{"compound": "FePdAl2", "space_group": "P4/mmm", "system": "(110) surface, 8.3 Å film", "method": "PBEsol", "density of states within about 0.2 eV of the Fermi level [states/eV per atom]": 0.710, "spin polarisation near the Fermi level [%]": -34.51, "largest spin moment on one atom [μB]": 1.478}